Simulation summary

Compound	Case	Method	Remark	Result
In2O3	In migration by the vacancy mechanism, bixbyite, charge -3	HSE	not checked against measurements	migration barrier (one hop, over the second shortest distance, 3.37 Å) 2.07 eV
orthorhombic YF3	migration of the argon interstitial, q=0	HSE	In r2SCAN another form that isn't compact lies up to 0.2 eV below the one that the barrier counts from	migration barrier (along [0 1 0]) 0.31 eV
BN	Fe migration by the interstitial mechanism, hexagonal, charge 0, unpaired electrons: 2	r²SCAN	this method missed its lab check	migration barrier (within the (0 0 1) plane) 0.78 eV
ZnS	K migration by the interstitial mechanism, zinc-blende, charge +1	RPA+ on HSE06's orbitals	The lowest form's or the saddle's largest moves, in the smaller cell and then in HSE06, add up to over 0.8 Å, so HSE06's value is less sure; this method missed its lab check	migration barrier (in all three dimensions) 0.29 eV
θ-Al2O3	migration of the argon interstitial, q=0	r²SCAN	this method missed its lab check	migration barrier (along [0 1 0]) 0.36 eV
chalcopyrite AgAlTe2	silver vacancy migration, ion charge: 1, path: the easiest	HSE06 on a learned potential's paths	-	migration barrier 0.52 eV
InP	migration of the hydrogen interstitial, q=+1	r²SCAN	-	migration barrier (in all three dimensions) 0.91 eV
La2O3	Sn migration by the vacancy mechanism, hexagonal, on La's site, paired with a vacancy of La, charge -2	RPA+ on HSE06's orbitals	this method missed its lab check	migration barrier (within the (0 0 1) plane) 1.84 eV
rutile SnO2	niobium–vacancy pair moving on the tin sublattice, q=-3	r²SCAN	-	migration barrier (along [0 0 1]) 3.73 eV; top of the highest hop in which the guest moves 3.09 eV; upper bound on the migration barrier (in all three dimensions) 4.69 eV
4H-SiC	migration of the ruthenium interstitial, q=0	HSE	this method missed its lab check	migration barrier (within the (0 0 1) plane) 1.70 eV
AlAs	Au migration by the interstitial mechanism, zinc-blende, charge +1	HSE	-	migration barrier (in all three dimensions) 0.18 eV
Si	gallium–vacancy pair moving on the silicon sublattice, q=-1, unpaired electrons: 2	RPA+ on r²SCAN's orbitals	The program warned of lost_moment; this method missed its lab check	migration barrier (in all three dimensions) 1.14 eV